| formula | symmetry | theory | remark | formation energy from the elements [eV atom⁻¹] |
|---|---|---|---|---|
| GeBiSb₃Te₇ | P3m1 | rVV10 | - | -0.14 |
| TaNbCN | Pm | LAK | doubtful: it includes the strain energy of another functional's geometry | -0.47 |